Calculated properties

[HSE06] Sr6Al4AsP7 [P1, no. 1] (remark: doubtful: it includes the strain energy of another functional's geometry): ΔE_mix vs. C2/c Sr3Al2P4 and C2/c Sr3Al2As4 = -3.050 meV per atom